Task: estimate the PBEsol result for a (001)-oriented surface of orthorhombic Ca3VN3 (space group Cmcm) (5.0 Å thick film).
Answer: IP 2.95 eV

Task: estimate the HSE12s result for a (100)-oriented surface of orthorhombic InAlN2 (space group Pna21) (8.6 Å thick film).
Answer: IP 5.95 eV

Q: What does PBEsol give for a (010)-oriented surface of monoclinic Mg2BN2Br (space group C2/c) (9.9 Å thick film)?
A: The IP is 5.26 eV.

Q: What does PBEsol give for a (11-20)-oriented surface of rhombohedral CdInSbSe (space group R3m) (9.0 Å thick film)?
A: The IP is 5.08 eV.

Q: What does mBEEF give for a (001)-oriented surface of monoclinic BaScAuTe3 (space group P21/m) (9.6 Å thick film)?
A: The IP is 5.00 eV.

Q: What does HISS give for a (100)-oriented surface of tetragonal Sr2NiO3Cl (space group P4/nmm) (3.8 Å thick film)?
A: The IP is 6.63 eV.

Q: What does HSEsol give for the (110) surface of ThRhSb (space group F-43m) (11.7 Å film)?
A: The IP is 3.78 eV.

Q: What does HSE06@PBE give for an atomically thin sheet of hexagonal InGaS2 (space group P63mc) (2-layer) (remark: doubtful)?
A: The IP is 6.83 eV.